DFT results

We ran r2SCAN+rVV10 on the etch step CF3I(g) → CF3 (on 1 O) + I (on 2 Ga), with the surface's Ga-O formed, and Ga-O and Ga-O parted (CF3I breaking its C-I bond) on bare β-Ga2O3(010) (1.37 nm² cell) (remark: the surface is metastable, as it has a lower form; charges from the smooth valence density) and found that its Bader charge of the reacting Ga atom at the transition state is 1.76 e, its Bader charge of the reacting O atom at the transition state is -1.18 e, its Bader charge of the reacting C atom at the transition state is 2.26 e and its Bader charge of the reacting I atom at the transition state is -0.18 e.

When the etch step SOCl2(g) → Cl (on 1 Ga) + SOCl (on 1 P) (SOCl2 breaking its S-Cl bond) on (110)-oriented GaP with a clean surface (cell area 1.25 nm²) is calculated with r2SCAN+rVV10, the Bader charge of the reacting Ga atom at the transition state is 0.96 e, the Bader charge of the reacting P atom at the transition state is -0.80 e, the Bader charge of the reacting S atom at the transition state is 1.62 e and the Bader charge of the reacting Cl atom at the transition state is -0.41 e.

We ran r2SCAN+rVV10 on the reaction AsH2C(CH3)3(g) + CH3* → AsHC(CH3)3* + CH4(g) (exchange with a surface group; the molecule's H atom bonds to the surface group's C atom, and the rest of the molecule stays on the surface) at a surface Ga atom on otherwise clean GaSb(110) (a neighbouring Sb bears H, 1.58 nm² cell) and found that its Bader charge of the reacting Ga atom at the transition state is 0.59 e, its Bader charge of the reacting C atom at the transition state is -0.45 e, its Bader charge of the reacting As atom at the transition state is 0.29 e and its Bader charge of the reacting H atom at the transition state is 0.17 e.

We ran r2SCAN+rVV10 on the ligand transfer F* + SiHCl(CH3)2 → Cl* + SiHF(CH3)2, which hands Cl to a top Ga atom (originally bonded to 6 F) on sixfold-coordinated site on GaF<sub>3</sub>(01-12) (cell area 2.01 nm²) and found that its Bader charge of the reacting Ga atom at the transition state is 2.21 e, its Bader charge of the reacting F atom at the transition state is -0.75 e, its Bader charge of the reacting Si atom at the transition state is 2.89 e and its Bader charge of the reacting Cl atom at the transition state is -0.75 e.